Computed values

YSc2InN4 [Cmme] was studied in PET-OMAD-S (machine-learned potential), where its atomic volume equals 12 A^3/atom. 3C-Ag was studied in r²SCAN, where its single-crystal elastic constant C44 equals 45.19 GPa. Experimentally, Ag (Fm-3m) has a C44 of 46.1 GPa (fcc, 298 K). monoclinic ordered Sn₀.₅Ge₀.₅Te [Pm, No. 6] (+2% biaxial strain parallel to (001)) was studied in PBE, where its maximum first-shell Ge–neighbour separation r_max equals 2.893 Å and its (001) out-of-plane strain equals -0.211 %. monoclinic NbW₃Se₆Te₂ [Pm, No. 6] (-0.8% axial strain in the [010] direction) was studied in PBE+D3(BJ), where its maximum first-shell Te–neighbour separation r_max equals 2.768 Å and its average Poisson strain equals 0.125 %. Within PBEsol, orthorhombic MgGeN2 [Pna21] (+2% biaxial strain in the (001) plane) is found to have a m_e* of 0.23 mₑ. Within PET-OMAD-S (machine-learned potential), trigonal GaAlNP [P3m1, No. 156] (-2% biaxial strain parallel to (10-10)) (remark: without LO-TO splitting) is found to have a highest phonon wavenumber at q = 0 (without LO–TO splitting) of 684 cm-1. rhombohedral LuAlO₃ [R-3c, No. 167] was studied in PBE, where its calculated E_g^dir equals 5.058 eV. Within PBEsol, cubic CaZrFe₄ [F-43m, No. 216] is found to have an atomic volume of 14 A^3/atom. RuCuAl4 [P4/mmm] (-1.5% biaxial strain in the (110) plane) was studied in PBE, where its density of states within about 0.2 eV of the Fermi energy equals 0.340 states/eV per atom, its strain energy equals 4.651 meV/atom and its mean biaxial stress (tension positive) equals -3.003 GPa. A 2D sheet of W₃MoS₇Te (ε_biax = -2.4% in plane) was studied in GFN1-xTB (tight binding), where its strain energy equals 13.65 meV/atom and its avg. in-plane σ_2D (tension > 0) equals -3.182 N/m. tetragonal Pb₂ZrSnO₆ [I4mm, No. 107] was studied in PBEsol, where its calculated density equals 8.512 g/cc, its avg. NN distance r_NN equals 2.140 Å, its lattice parameter along the a axis equals 5.818 Å, its c equals 8.303 Å and its mean distance between the tin site and the 6 closest atoms equals 2.061 Å. Within Tersoff (force field), tetragonal ordered Ge₀.₇₅Si₀.₂₅ [P-4m2, No. 115] is found to have an atomic volume of 22 A^3/atom.